Computed values

r²SCAN predicts that K2Pt(CN)4Br2 (P21/c) has an elastic constant (C11) of 30.2 GPa, an elastic constant (C12) of 9.7 GPa, an elastic constant (C13) of 14.3 GPa, an elastic constant (C22) of 17.5 GPa, an elastic constant (C23) of 7.3 GPa and an elastic constant (C33) of 28.4 GPa.

r²SCAN gives YPd2Zn2 (P21/m) an elastic constant (C11) of 169 GPa, an elastic constant (C12) of 76.0 GPa, an elastic constant (C13) of 82.5 GPa, an elastic constant (C22) of 167 GPa, an elastic constant (C23) of 66.3 GPa and an elastic constant (C33) of 99.3 GPa.

r²SCAN predicts that BaCaAgAu (Amm2) has a resistivity times mean free path along worst axis of 29.8 ×10⁻¹⁶ Ω m².

r²SCAN+rVV10 gives Rb3YPu2S6 (C2/m) an energy above hull of 0.0 meV/atom, a cohesive energy of 4.76 eV/atom, a density of 5.08 g/cm³ and a formation energy with spin-orbit coupling of -2.018 eV/atom.

r²SCAN predicts that Nb3InB2 (P63/mmc) has a field gradient Vzz (In) of -20.4 ×10²¹ V/m², a field gradient's asymmetry (In) of 0.00, a quadrupole coupling size (In) of 381 MHz, a highest NQR line (In) of 63.5 MHz, a field gradient Vzz (B) of 0.22 ×10²¹ V/m² and a field gradient's asymmetry (B) of 0.00.

r²SCAN+rVV10 gives NH4(HBr)Br (Imm2) a calculated band gap of 5.03 eV.

r²SCAN+U+rVV10 predicts that Tl5FeBr8 (I-4) has a Neel temperature of 18 K, a mean field temperature of 23 K, a Curie Weiss temperature of -23 K and a magnon bandwidth of 2.4 meV.

r²SCAN+rVV10 shifted to the HSE06 gap gives RbCaZnBr5 (C2/c) a refractive index at long wavelengths of 1.74, an electronic permittivity of 3.02, a refractive index at 589 nm of 1.77, a birefringence at long wavelengths of 0.023, a birefringence at 589 nm of 0.025 and a Abbe number of 33.

r²SCAN+rVV10 gives Ca6Bi3As (P21/c) a bulk over shear modulus of 2.25, a longitudinal sound speed of 3.43 km/s, a transverse sound speed of 1.81 km/s, a mean sound speed of 2.03 km/s, a Debye temperature of 185 K and a minimum lattice thermal conductivity of 0.37 W/(m K).

r²SCAN+U gives Ba4SrU3O12 (C2) an electron density of states mass of 2.5 m_e, an effective density of conduction states at 300 K of 1e+20 per cm³, a distance to the next conduction band of its spin of 0.18 eV, a distance to the conduction bottom of the other spin of 0.42 eV, a hole density of states mass of 10 m_e and an effective density of valence states at 300 K of 8.4e+20 per cm³.

HSE06 gives Sr(NO2)2·H2O (P21) a calculated least direct gap of 4.20 eV and a calculated band gap with spin-orbit coupling of 4.20 eV.

r²SCAN predicts that HfPd12Cu6 (R-3) has a states at the Fermi level of 0.41 per eV per atom.

r²SCAN predicts that PuPd5 (Cmmm) has a site moments (Pu) of 4.25 μB.

r²SCAN predicts that La2FePdGe4 (Amm2) has a formation energy of -0.71 eV per atom.

r²SCAN+rVV10 predicts that C10H10Br2HgN6O2 (P-1) has a mean Bader basin volume (Hg) of 21.2 Å³, a mean Bader basin volume (C) of 8.5 Å³, a mean Bader basin volume (O) of 17.7 Å³, a mean Bader basin volume (N) of 15.4 Å³, a mean Bader basin volume (H) of 4.7 Å³ and a mean Bader basin volume (Br) of 34.6 Å³.

HSE06 gives Li3PaHf2Se6 (C2/m) a calculated band gap of 0.00 eV.